When the S–Sr complex (SO–SrHf) in monoclinic HfO₂ [P2₁/c, #14] (charge +1, spin 1/2, on the O site with 3 Hf at a mean 2.08 Å, about C1 symmetry, nucleus: Hf with 6 O at 2.02 to 2.21 Å and 1 S at 2.49 Å, 2.49 Å from the atom with the most spin) is calculated with r2SCAN on HSE06 geometries (remark: this charge is never the stable one; the isotropic part lacks core polarization), the isotropic hyperfine coupling constant of ¹⁷⁷Hf is -13.5 MHz and the dipolar ¹⁷⁷Hf hyperfine coupling constant T (A∥ = a_iso + 2T) is -0.79 MHz.